Relaxed structures from a DFT study of Zr on C's site in C (Fd-3m)

They can include metastable forms and reference structures, such as a clean host or a free molecule. Learned potentials proposed many of the starting structures, and made any amorphous part.

A periodic cell (C215Zr), relaxed in HSE06:
216
Lattice="0 0 10.6793 0 -10.6793 0 10.6793 0 0" pbc="T T T"
C 3.999 -10.259 0.422
C 0.443 -10.242 0.439
C 7.569 -10.239 0.439
C 2.207 -8.465 0.428
C 5.795 -8.465 0.434
C 9.377 -8.454 0.415
C 0.455 -6.674 0.443
C 7.589 -6.669 0.422
C 5.796 -4.877 0.428
C 9.354 -4.892 0.442
C 0.448 -3.117 0.444
C 4.005 -3.125 0.443
C 7.572 -3.113 0.439
C 5.784 -1.368 0.415
C 2.222 -1.345 0.442
C 9.346 -1.336 0.441
C 4.011 -6.681 0.451
C 2.23 -4.9 0.45
C 3.074 -9.37 1.294
C 6.679 -9.349 1.323
C 10.243 -9.348 1.326
C 1.338 -7.571 1.334
C 4.915 -7.585 1.321
C 8.517 -7.567 1.28
C 3.124 -5.794 1.344
C 10.252 -5.78 1.33
C 6.701 -5.743 1.294
C 1.34 -4.01 1.336
C 4.901 -4.008 1.334
C 8.468 -3.995 1.329
C 3.11 -2.242 1.33
C 6.678 -2.233 1.326
C 10.235 -2.226 1.332
C 1.325 -0.458 1.329
C 4.897 -0.508 1.28
C 8.457 -0.447 1.333
C 2.202 -10.259 2.219
C 5.766 -10.322 2.162
C 9.352 -10.238 2.221
C 0.449 -8.458 2.223
C 3.949 -8.527 2.17
C 7.652 -8.436 2.162
C 2.231 -6.681 2.231
C 9.376 -6.663 2.213
C 5.857 -6.619 2.17
C 0.455 -4.893 2.225
C 4.011 -4.901 2.231
C 7.589 -4.871 2.219
C 2.223 -3.125 2.225
C 5.789 -3.118 2.223
C 9.353 -3.111 2.222
C 3.993 -1.367 2.213
C 0.441 -1.343 2.222
C 7.568 -1.343 2.221
C 4.687 -9.661 2.907
C 6.992 -7.357 2.907
C 1.328 -9.355 3.114
C 8.472 -9.343 3.105
C 3.101 -7.585 3.135
C 10.245 -7.562 3.112
C 1.338 -5.784 3.121
C 4.915 -5.771 3.135
C 8.517 -5.729 3.118
C 3.114 -4.008 3.121
C 6.685 -3.998 3.114
C 10.25 -3.992 3.116
C 1.322 -2.241 3.116
C 4.892 -2.236 3.112
C 8.46 -2.226 3.112
C 3.059 -0.508 3.118
C 6.673 -0.463 3.105
C 10.236 -0.451 3.112
Zr 5.521 -8.191 3.741
C 3.942 -10.322 3.987
C 0.441 -10.24 4.006
C 7.572 -10.242 4.004
C 2.214 -8.465 4.015
C 9.353 -8.452 4.003
C 0.449 -6.673 4.009
C 7.652 -6.612 3.987
C 2.207 -4.877 4.016
C 5.795 -4.883 4.015
C 9.377 -4.864 4.004
C 0.442 -3.112 4.006
C 4.003 -3.118 4.009
C 7.57 -3.111 4.006
C 2.195 -1.368 4.004
C 5.782 -1.344 4.003
C 9.35 -1.34 4.004
C 3.949 -6.619 4.077
C 3.103 -9.349 4.899
C 10.235 -9.345 4.895
C 1.328 -7.564 4.905
C 8.472 -7.555 4.893
C 6.679 -5.773 4.899
C 10.243 -5.776 4.899
C 3.074 -5.743 4.921
C 1.325 -3.995 4.9
C 4.894 -3.998 4.905
C 8.462 -3.996 4.897
C 3.106 -2.234 4.899
C 6.675 -2.225 4.895
C 10.234 -2.225 4.895
C 1.326 -0.453 4.897
C 4.885 -0.463 4.893
C 8.464 -0.454 4.885
C 6.744 -9.414 4.965
C 4.687 -7.357 5.212
C 2.219 -10.239 5.789
C 5.784 -10.242 5.792
C 9.343 -10.232 5.783
C 0.441 -8.455 5.79
C 7.572 -8.454 5.792
C 2.202 -6.669 5.809
C 9.352 -6.67 5.788
C 0.443 -4.889 5.792
C 3.999 -4.871 5.809
C 7.569 -4.888 5.789
C 2.219 -3.113 5.792
C 5.786 -3.111 5.79
C 9.344 -3.109 5.787
C 0.439 -1.335 5.787
C 4 -1.343 5.788
C 7.563 -1.333 5.783
C 3.942 -8.436 5.872
C 5.766 -6.612 5.872
C 1.326 -9.346 6.682
C 4.885 -9.343 6.692
C 8.464 -9.334 6.684
C 3.059 -7.567 6.738
C 6.673 -7.555 6.692
C 10.236 -7.562 6.68
C 1.325 -5.778 6.688
C 8.457 -5.782 6.677
C 4.897 -5.729 6.738
C 3.108 -3.995 6.688
C 6.676 -3.996 6.682
C 10.232 -4 6.677
C 1.331 -2.223 6.677
C 4.892 -2.226 6.68
C 8.454 -2.22 6.674
C 6.664 -0.454 6.684
C 3.112 -0.447 6.677
C 10.23 -0.444 6.674
C 0.439 -10.237 7.565
C 4 -10.238 7.572
C 7.563 -10.232 7.563
C 2.195 -8.454 7.597
C 5.782 -8.452 7.574
C 9.35 -8.454 7.57
C 0.441 -6.672 7.573
C 3.993 -6.663 7.596
C 7.568 -6.67 7.572
C 2.222 -4.892 7.575
C 5.784 -4.864 7.597
C 9.346 -4.891 7.566
C 0.443 -3.113 7.567
C 4.002 -3.111 7.573
C 7.567 -3.109 7.565
C 2.221 -1.336 7.566
C 5.784 -1.34 7.57
C 9.342 -1.333 7.562
C 3.106 -9.348 8.463
C 6.675 -9.345 8.455
C 10.234 -9.344 8.455
C 1.322 -7.566 8.471
C 4.892 -7.562 8.465
C 8.46 -7.562 8.456
C 3.11 -5.78 8.472
C 6.678 -5.776 8.463
C 10.235 -5.781 8.456
C 1.334 -4.003 8.459
C 4.896 -3.992 8.471
C 8.457 -4 8.453
C 3.112 -2.226 8.456
C 6.674 -2.225 8.455
C 10.233 -2.224 8.453
C 4.892 -0.451 8.456
C 1.331 -0.448 8.453
C 8.454 -0.444 8.45
C 2.219 -10.242 9.343
C 5.786 -10.24 9.341
C 9.344 -10.237 9.339
C 0.442 -8.456 9.342
C 4.003 -8.458 9.348
C 7.57 -8.455 9.341
C 5.789 -6.673 9.348
C 9.353 -6.672 9.341
C 0.448 -4.894 9.347
C 7.572 -4.889 9.343
C 2.224 -3.117 9.347
C 5.786 -3.112 9.342
C 9.347 -3.113 9.343
C 0.443 -1.337 9.343
C 4.002 -1.343 9.341
C 7.567 -1.335 9.339
C 2.223 -6.674 9.354
C 4.005 -4.893 9.354
C 4.894 -9.355 10.228
C 1.325 -9.35 10.224
C 8.462 -9.346 10.226
C 3.114 -7.571 10.238
C 6.685 -7.564 10.228
C 10.25 -7.566 10.222
C 1.34 -5.786 10.239
C 4.901 -5.784 10.238
C 8.468 -5.778 10.224
C 3.116 -4.01 10.239
C 6.68 -3.995 10.224
C 10.239 -4.003 10.233
C 1.334 -2.229 10.233
C 4.896 -2.241 10.222
C 8.457 -2.223 10.23
C 3.108 -0.458 10.224
C 6.676 -0.453 10.226
C 10.232 -0.448 10.23

A periodic cell (C215Zr, charge +1, net moment 1 μB), relaxed in HSE06:
216
Lattice="0 0 10.6793 0 -10.6793 0 10.6793 0 0" pbc="T T T"
C 3.993 -10.257 0.417
C 0.439 -10.241 0.437
C 7.567 -10.237 0.443
C 2.203 -8.463 0.422
C 5.791 -8.461 0.43
C 9.37 -8.454 0.42
C 0.454 -6.673 0.44
C 4.007 -6.677 0.445
C 7.587 -6.662 0.418
C 2.229 -4.899 0.446
C 5.793 -4.873 0.422
C 9.355 -4.889 0.439
C 0.447 -3.117 0.442
C 4.003 -3.124 0.44
C 7.571 -3.109 0.437
C 5.784 -1.361 0.42
C 2.219 -1.345 0.439
C 9.344 -1.334 0.441
C 3.063 -9.375 1.283
C 6.67 -9.34 1.326
C 10.24 -9.347 1.327
C 1.335 -7.57 1.331
C 4.911 -7.581 1.314
C 8.512 -7.551 1.284
C 3.122 -5.792 1.34
C 10.253 -5.776 1.327
C 6.705 -5.732 1.283
C 1.339 -4.009 1.333
C 4.9 -4.005 1.331
C 8.469 -3.989 1.325
C 3.106 -2.244 1.327
C 6.677 -2.23 1.327
C 10.234 -2.225 1.33
C 1.319 -0.459 1.325
C 4.881 -0.503 1.284
C 8.455 -0.445 1.334
C 2.193 -10.261 2.215
C 5.762 -10.31 2.18
C 9.35 -10.236 2.221
C 0.447 -8.457 2.221
C 3.932 -8.517 2.166
C 7.64 -8.432 2.18
C 2.229 -6.68 2.226
C 9.379 -6.657 2.214
C 5.847 -6.602 2.166
C 0.456 -4.891 2.223
C 4.01 -4.898 2.226
C 7.591 -4.863 2.215
C 2.222 -3.126 2.223
C 5.788 -3.117 2.221
C 9.353 -3.108 2.221
C 3.987 -1.37 2.214
C 0.438 -1.344 2.221
C 7.566 -1.34 2.221
C 4.614 -9.683 2.888
C 7.013 -7.285 2.888
C 1.325 -9.355 3.112
C 8.473 -9.342 3.114
C 3.099 -7.588 3.126
C 10.246 -7.56 3.112
C 1.34 -5.785 3.118
C 4.918 -5.768 3.126
C 8.524 -5.719 3.113
C 3.115 -4.009 3.118
C 6.685 -3.994 3.112
C 10.252 -3.991 3.114
C 1.321 -2.242 3.114
C 4.891 -2.237 3.112
C 8.46 -2.225 3.113
C 3.049 -0.515 3.113
C 6.672 -0.463 3.114
C 10.234 -0.45 3.113
Zr 5.594 -8.264 3.673
C 3.925 -10.326 4.003
C 0.44 -10.24 4.005
C 7.578 -10.248 4.012
C 2.211 -8.467 4.012
C 9.356 -8.45 4.005
C 0.45 -6.673 4.007
C 7.656 -6.595 4.003
C 2.216 -4.886 4.011
C 5.797 -4.881 4.012
C 9.38 -4.861 4.006
C 0.445 -3.115 4.005
C 4.003 -3.12 4.007
C 7.57 -3.11 4.005
C 2.191 -1.371 4.006
C 5.78 -1.346 4.005
C 9.351 -1.342 4.005
C 3.974 -6.644 4.053
C 3.095 -9.353 4.901
C 10.236 -9.345 4.896
C 1.33 -7.565 4.902
C 8.476 -7.554 4.897
C 3.089 -5.759 4.911
C 6.684 -5.765 4.902
C 10.246 -5.776 4.898
C 1.33 -4 4.898
C 4.895 -4 4.902
C 8.464 -3.994 4.897
C 3.106 -2.236 4.898
C 6.675 -2.226 4.896
C 10.236 -2.227 4.895
C 1.324 -0.455 4.897
C 4.884 -0.467 4.897
C 8.468 -0.458 4.89
C 6.75 -9.42 4.979
C 4.74 -7.409 5.158
C 2.214 -10.242 5.791
C 5.784 -10.248 5.799
C 9.345 -10.234 5.785
C 0.443 -8.456 5.789
C 7.578 -8.453 5.799
C 2.211 -6.674 5.8
C 9.355 -6.668 5.789
C 0.447 -4.891 5.79
C 4.004 -4.881 5.8
C 7.573 -4.884 5.791
C 2.221 -3.117 5.79
C 5.786 -3.113 5.789
C 9.347 -3.109 5.788
C 0.44 -1.337 5.788
C 3.998 -1.346 5.789
C 7.564 -1.336 5.785
C 3.955 -8.448 5.856
C 5.778 -6.625 5.856
C 1.326 -9.347 6.682
C 4.887 -9.348 6.692
C 8.468 -9.336 6.686
C 3.071 -7.57 6.723
C 6.678 -7.557 6.692
C 10.238 -7.562 6.679
C 1.331 -5.781 6.682
C 8.459 -5.781 6.677
C 4.9 -5.741 6.723
C 3.111 -4 6.682
C 6.678 -3.996 6.682
C 10.235 -4.002 6.676
C 1.332 -2.226 6.676
C 4.892 -2.229 6.679
C 8.455 -2.222 6.675
C 6.666 -0.458 6.686
C 3.111 -0.45 6.677
C 10.231 -0.446 6.675
C 0.439 -10.238 7.565
C 4 -10.24 7.571
C 7.564 -10.233 7.565
C 2.201 -8.456 7.589
C 5.784 -8.454 7.572
C 9.352 -8.454 7.571
C 0.445 -6.672 7.569
C 3.998 -6.668 7.586
C 7.57 -6.67 7.571
C 2.224 -4.894 7.57
C 5.786 -4.871 7.589
C 9.348 -4.891 7.565
C 0.444 -3.114 7.565
C 4.003 -3.115 7.569
C 7.568 -3.109 7.565
C 2.221 -1.338 7.565
C 5.784 -1.342 7.571
C 9.343 -1.333 7.563
C 3.107 -9.349 8.459
C 6.675 -9.345 8.455
C 10.234 -9.344 8.455
C 1.326 -7.566 8.465
C 4.894 -7.563 8.461
C 8.461 -7.562 8.455
C 3.112 -5.782 8.464
C 6.679 -5.777 8.46
C 10.238 -5.781 8.453
C 1.335 -4.005 8.455
C 4.896 -3.995 8.465
C 8.458 -4 8.451
C 3.112 -2.229 8.453
C 6.674 -2.224 8.455
C 10.233 -2.224 8.452
C 4.892 -0.452 8.455
C 1.33 -0.449 8.451
C 8.453 -0.444 8.452
C 2.217 -10.242 9.339
C 5.785 -10.239 9.34
C 9.343 -10.236 9.34
C 0.441 -8.456 9.34
C 4.002 -8.458 9.344
C 7.569 -8.454 9.34
C 2.224 -6.674 9.348
C 5.788 -6.672 9.344
C 9.354 -6.671 9.338
C 0.448 -4.894 9.344
C 4.005 -4.894 9.348
C 7.572 -4.887 9.339
C 2.224 -3.118 9.344
C 5.786 -3.111 9.34
C 9.347 -3.112 9.342
C 0.442 -1.337 9.342
C 4.001 -1.344 9.338
C 7.566 -1.333 9.34
C 1.322 -9.35 10.221
C 4.891 -9.354 10.224
C 8.458 -9.343 10.228
C 3.113 -7.57 10.232
C 6.684 -7.561 10.224
C 10.247 -7.563 10.222
C 1.34 -5.785 10.235
C 4.9 -5.783 10.232
C 8.469 -5.775 10.22
C 3.115 -4.01 10.235
C 6.68 -3.992 10.221
C 10.239 -4.002 10.23
C 1.332 -2.23 10.23
C 4.893 -2.238 10.222
C 8.456 -2.221 10.229
C 3.105 -0.459 10.22
C 6.674 -0.449 10.228
C 10.23 -0.447 10.229

A periodic cell (C215Zr), relaxed in HSE06:
216
Lattice="0 0 10.6793 0 -10.6793 0 10.6793 0 0" pbc="T T T"
C 3.999 -10.259 0.418
C 0.443 -10.242 0.435
C 7.57 -10.24 0.435
C 2.208 -8.466 0.424
C 5.795 -8.465 0.43
C 9.378 -8.455 0.411
C 0.455 -6.675 0.439
C 4.011 -6.681 0.447
C 7.589 -6.669 0.418
C 2.23 -4.9 0.447
C 5.796 -4.878 0.424
C 9.355 -4.892 0.438
C 0.448 -3.118 0.441
C 4.005 -3.125 0.439
C 7.572 -3.113 0.435
C 5.785 -1.368 0.411
C 2.222 -1.346 0.438
C 9.346 -1.337 0.438
C 3.074 -9.371 1.29
C 6.679 -9.349 1.32
C 10.243 -9.349 1.323
C 1.338 -7.571 1.331
C 4.915 -7.585 1.317
C 8.518 -7.568 1.276
C 3.124 -5.794 1.34
C 10.252 -5.78 1.327
C 6.701 -5.744 1.29
C 1.34 -4.01 1.332
C 4.901 -4.008 1.331
C 8.468 -3.995 1.325
C 3.11 -2.243 1.327
C 6.679 -2.234 1.323
C 10.236 -2.226 1.328
C 1.325 -0.459 1.325
C 4.898 -0.508 1.276
C 8.457 -0.448 1.329
C 2.202 -10.259 2.216
C 5.767 -10.322 2.158
C 9.353 -10.238 2.217
C 0.449 -8.459 2.22
C 3.95 -8.527 2.166
C 7.652 -8.437 2.158
C 2.231 -6.681 2.228
C 9.377 -6.664 2.21
C 5.857 -6.62 2.166
C 0.455 -4.893 2.221
C 4.011 -4.901 2.228
C 7.589 -4.872 2.216
C 2.223 -3.125 2.221
C 5.789 -3.119 2.22
C 9.353 -3.111 2.219
C 3.994 -1.367 2.21
C 0.441 -1.344 2.219
C 7.568 -1.343 2.217
C 4.687 -9.662 2.904
C 6.992 -7.357 2.904
C 1.328 -9.355 3.111
C 8.473 -9.344 3.102
C 3.101 -7.585 3.131
C 10.246 -7.563 3.109
C 1.338 -5.785 3.118
C 4.915 -5.771 3.131
C 8.518 -5.73 3.114
C 3.115 -4.008 3.118
C 6.685 -3.999 3.111
C 10.251 -3.993 3.113
C 1.323 -2.241 3.113
C 4.893 -2.236 3.109
C 8.46 -2.227 3.109
C 3.06 -0.508 3.114
C 6.674 -0.463 3.102
C 10.236 -0.451 3.109
Zr 5.521 -8.191 3.738
C 3.942 -10.322 3.983
C 0.442 -10.24 4.002
C 7.572 -10.242 4
C 2.214 -8.465 4.012
C 9.354 -8.453 3.999
C 0.449 -6.674 4.005
C 7.652 -6.612 3.983
C 2.208 -4.878 4.012
C 5.795 -4.884 4.012
C 9.378 -4.865 4.001
C 0.443 -3.113 4.003
C 4.004 -3.119 4.005
C 7.57 -3.112 4.002
C 2.195 -1.368 4.001
C 5.783 -1.344 3.999
C 9.35 -1.341 4
C 3.95 -6.62 4.073
C 3.104 -9.349 4.895
C 10.235 -9.345 4.892
C 1.328 -7.564 4.901
C 8.473 -7.556 4.89
C 6.679 -5.774 4.895
C 10.243 -5.777 4.895
C 3.074 -5.744 4.917
C 1.325 -3.995 4.897
C 4.894 -3.999 4.901
C 8.463 -3.997 4.893
C 3.107 -2.234 4.895
C 6.675 -2.226 4.892
C 10.235 -2.225 4.891
C 1.327 -0.453 4.893
C 4.886 -0.463 4.89
C 8.464 -0.455 4.881
C 6.745 -9.415 4.961
C 4.688 -7.358 5.208
C 2.219 -10.24 5.786
C 5.784 -10.242 5.789
C 9.343 -10.233 5.779
C 0.442 -8.456 5.786
C 7.572 -8.454 5.789
C 2.202 -6.669 5.806
C 9.353 -6.671 5.784
C 0.443 -4.889 5.788
C 3.999 -4.872 5.806
C 7.57 -4.889 5.786
C 2.219 -3.113 5.788
C 5.786 -3.112 5.786
C 9.345 -3.11 5.784
C 0.44 -1.335 5.784
C 4.001 -1.343 5.784
C 7.563 -1.334 5.779
C 3.942 -8.437 5.868
C 5.767 -6.612 5.868
C 1.327 -9.347 6.679
C 4.886 -9.344 6.689
C 8.464 -9.335 6.681
C 3.06 -7.568 6.734
C 6.674 -7.556 6.689
C 10.236 -7.562 6.677
C 1.325 -5.779 6.684
C 8.457 -5.783 6.674
C 4.898 -5.73 6.734
C 3.109 -3.995 6.684
C 6.677 -3.997 6.679
C 10.233 -4.001 6.674
C 1.331 -2.223 6.674
C 4.892 -2.227 6.677
C 8.454 -2.221 6.67
C 6.665 -0.455 6.681
C 3.113 -0.448 6.674
C 10.23 -0.445 6.67
C 0.44 -10.238 7.561
C 4.001 -10.238 7.569
C 7.563 -10.233 7.56
C 2.195 -8.455 7.594
C 5.783 -8.453 7.57
C 9.35 -8.454 7.567
C 0.441 -6.672 7.57
C 3.994 -6.664 7.593
C 7.568 -6.671 7.569
C 2.222 -4.892 7.571
C 5.785 -4.865 7.594
C 9.346 -4.891 7.562
C 0.444 -3.114 7.563
C 4.002 -3.111 7.57
C 7.568 -3.11 7.561
C 2.221 -1.337 7.562
C 5.784 -1.341 7.567
C 9.343 -1.333 7.559
C 8.457 -4.001 8.449
C 10.233 -2.224 8.45
C 1.331 -0.448 8.449
C 8.454 -0.445 8.447
C 3.107 -9.349 8.46
C 6.675 -9.345 8.451
C 10.235 -9.345 8.451
C 1.323 -7.566 8.467
C 4.893 -7.563 8.462
C 8.46 -7.562 8.453
C 3.11 -5.78 8.468
C 6.679 -5.777 8.46
C 10.236 -5.782 8.452
C 1.334 -4.004 8.455
C 4.896 -3.993 8.467
C 3.112 -2.226 8.452
C 6.675 -2.225 8.451
C 4.892 -0.451 8.453
C 2.219 -10.242 9.339
C 5.786 -10.24 9.337
C 9.345 -10.238 9.335
C 0.443 -8.456 9.338
C 4.004 -8.459 9.345
C 7.57 -8.456 9.337
C 5.789 -6.674 9.345
C 9.353 -6.672 9.337
C 0.448 -4.895 9.343
C 7.572 -4.889 9.339
C 2.225 -3.118 9.343
C 5.786 -3.113 9.338
C 9.347 -3.114 9.339
C 0.444 -1.338 9.339
C 4.002 -1.344 9.337
C 7.568 -1.335 9.335
C 2.223 -6.675 9.351
C 4.005 -4.893 9.351
C 1.325 -9.351 10.221
C 4.894 -9.355 10.224
C 8.463 -9.347 10.222
C 3.115 -7.571 10.234
C 6.685 -7.564 10.224
C 10.251 -7.566 10.218
C 1.34 -5.786 10.236
C 4.901 -5.785 10.234
C 8.468 -5.779 10.221
C 3.116 -4.01 10.236
C 6.681 -3.995 10.221
C 10.239 -4.004 10.229
C 1.334 -2.23 10.229
C 4.896 -2.241 10.218
C 8.457 -2.223 10.227
C 3.109 -0.459 10.221
C 6.677 -0.453 10.222
C 10.233 -0.448 10.227

A periodic cell (C215Zr, charge -1, net moment 1 μB), relaxed in HSE06:
216
Lattice="0 0 10.6793 0 -10.6793 0 10.6793 0 0" pbc="T T T"
C 0.442 -10.237 0.439
C 3.993 -10.245 0.42
C 7.564 -10.234 0.438
C 2.199 -8.458 0.417
C 5.784 -8.454 0.43
C 9.369 -8.45 0.417
C 0.447 -6.671 0.439
C 4.003 -6.673 0.438
C 7.575 -6.663 0.42
C 2.224 -4.894 0.444
C 5.788 -4.869 0.417
C 9.347 -4.891 0.44
C 0.444 -3.114 0.442
C 4.001 -3.117 0.439
C 7.567 -3.112 0.439
C 5.78 -1.36 0.417
C 2.221 -1.338 0.44
C 9.343 -1.334 0.444
C 3.068 -9.343 1.282
C 6.672 -9.342 1.315
C 10.237 -9.344 1.327
C 1.33 -7.564 1.327
C 4.896 -7.566 1.315
C 8.5 -7.565 1.282
C 3.116 -5.786 1.334
C 10.241 -5.779 1.328
C 6.673 -5.738 1.282
C 1.335 -4.005 1.332
C 4.894 -4 1.327
C 8.459 -3.997 1.328
C 3.109 -2.232 1.328
C 6.674 -2.228 1.327
C 10.233 -2.224 1.332
C 4.895 -0.491 1.282
C 1.327 -0.45 1.328
C 8.452 -0.443 1.334
C 5.751 -10.287 2.161
C 2.206 -10.242 2.212
C 9.344 -10.232 2.222
C 0.444 -8.454 2.22
C 3.951 -8.487 2.161
C 7.617 -8.421 2.161
C 2.224 -6.676 2.222
C 9.361 -6.666 2.212
C 5.817 -6.621 2.161
C 0.447 -4.891 2.22
C 4.006 -4.894 2.222
C 7.572 -4.876 2.212
C 2.221 -3.117 2.22
C 5.784 -3.114 2.22
C 9.347 -3.111 2.22
C 3.996 -1.352 2.212
C 0.441 -1.338 2.22
C 7.562 -1.335 2.222
C 4.672 -9.566 2.876
C 6.896 -7.342 2.876
C 1.33 -9.346 3.11
C 8.458 -9.336 3.115
C 3.109 -7.572 3.115
C 10.238 -7.561 3.11
C 1.332 -5.78 3.112
C 4.902 -5.779 3.115
C 8.493 -5.745 3.114
C 3.11 -4.002 3.112
C 6.676 -4 3.11
C 10.243 -3.995 3.113
C 1.325 -2.233 3.113
C 4.891 -2.228 3.11
C 8.458 -2.227 3.112
C 3.075 -0.483 3.114
C 6.666 -0.449 3.115
C 10.236 -0.448 3.112
C 3.961 -10.276 3.973
C 7.606 -10.276 4.033
C 0.444 -10.236 4.003
C 2.221 -8.454 4.003
Zr 5.784 -8.454 4.003
C 9.347 -8.454 4.003
C 0.444 -6.672 4.003
C 3.962 -6.631 4.033
C 7.606 -6.631 3.973
C 2.204 -4.874 4.006
C 5.784 -4.891 4.003
C 9.364 -4.874 4
C 0.444 -3.114 4.003
C 4.002 -3.114 4.003
C 7.566 -3.114 4.003
C 2.204 -1.355 3.999
C 9.364 -1.355 4.006
C 5.784 -1.338 4.003
C 3.109 -9.336 4.89
C 10.238 -9.346 4.895
C 1.33 -7.561 4.895
C 8.458 -7.572 4.89
C 6.666 -5.779 4.89
C 10.236 -5.78 4.893
C 3.075 -5.745 4.891
C 1.325 -3.995 4.893
C 4.891 -4 4.895
C 8.458 -4.002 4.893
C 3.11 -2.227 4.893
C 6.676 -2.228 4.895
C 10.243 -2.233 4.893
C 8.493 -0.483 4.891
C 1.332 -0.448 4.893
C 4.902 -0.449 4.89
C 6.896 -9.566 5.13
C 4.672 -7.342 5.13
C 5.817 -10.287 5.845
C 2.224 -10.232 5.783
C 9.361 -10.242 5.793
C 0.444 -8.454 5.785
C 7.617 -8.487 5.845
C 3.951 -8.421 5.845
C 2.206 -6.666 5.793
C 9.344 -6.676 5.783
C 5.751 -6.621 5.845
C 0.441 -4.891 5.785
C 3.996 -4.876 5.793
C 7.562 -4.894 5.783
C 2.221 -3.111 5.785
C 5.784 -3.114 5.785
C 9.347 -3.117 5.785
C 7.572 -1.352 5.793
C 0.447 -1.338 5.785
C 4.006 -1.335 5.783
C 1.33 -9.344 6.678
C 4.896 -9.342 6.691
C 8.5 -9.343 6.723
C 3.068 -7.565 6.723
C 6.672 -7.566 6.691
C 10.237 -7.564 6.678
C 1.327 -5.779 6.677
C 8.452 -5.786 6.672
C 4.895 -5.738 6.723
C 3.109 -3.997 6.677
C 6.674 -4 6.678
C 10.233 -4.005 6.673
C 1.335 -2.224 6.673
C 4.894 -2.228 6.678
C 8.459 -2.232 6.677
C 6.673 -0.491 6.723
C 3.116 -0.443 6.672
C 10.241 -0.45 6.677
C 0.447 -10.237 7.566
C 4.003 -10.234 7.567
C 7.575 -10.245 7.585
C 2.199 -8.45 7.588
C 5.784 -8.454 7.575
C 9.369 -8.458 7.588
C 0.442 -6.671 7.566
C 3.993 -6.663 7.585
C 7.564 -6.673 7.567
C 2.221 -4.891 7.565
C 5.78 -4.869 7.588
C 9.343 -4.894 7.562
C 0.444 -3.114 7.563
C 4.001 -3.112 7.566
C 7.567 -3.117 7.566
C 5.788 -1.36 7.588
C 2.224 -1.334 7.562
C 9.347 -1.338 7.565
C 3.107 -9.345 8.457
C 6.678 -9.348 8.46
C 10.245 -9.344 8.464
C 1.323 -7.564 8.464
C 4.89 -7.56 8.46
C 8.461 -7.563 8.457
C 3.108 -5.778 8.462
C 6.675 -5.777 8.457
C 10.233 -5.782 8.451
C 1.333 -4.003 8.453
C 4.894 -3.993 8.464
C 8.456 -4.004 8.451
C 3.112 -2.224 8.451
C 6.674 -2.236 8.464
C 10.235 -2.226 8.453
C 4.893 -0.451 8.457
C 8.46 -0.451 8.462
C 1.334 -0.446 8.451
C 2.219 -10.237 9.34
C 5.784 -10.238 9.342
C 9.349 -10.237 9.345
C 0.444 -8.454 9.342
C 4 -8.454 9.342
C 7.568 -8.454 9.342
C 2.219 -6.67 9.345
C 5.784 -6.67 9.342
C 9.349 -6.67 9.34
C 0.444 -4.893 9.342
C 4 -4.889 9.345
C 7.567 -4.889 9.34
C 2.223 -3.114 9.342
C 5.784 -3.114 9.342
C 9.345 -3.114 9.342
C 0.444 -1.336 9.342
C 4 -1.339 9.34
C 7.567 -1.339 9.345
C 1.323 -9.344 10.221
C 4.89 -9.348 10.225
C 8.461 -9.345 10.227
C 3.107 -7.563 10.227
C 6.678 -7.56 10.225
C 10.245 -7.564 10.221
C 1.334 -5.782 10.233
C 4.893 -5.777 10.227
C 8.46 -5.778 10.223
C 3.112 -4.005 10.233
C 6.674 -3.993 10.221
C 10.235 -4.003 10.231
C 1.333 -2.226 10.231
C 4.894 -2.236 10.221
C 8.456 -2.224 10.233
C 3.108 -0.451 10.223
C 6.675 -0.451 10.227
C 10.233 -0.446 10.233
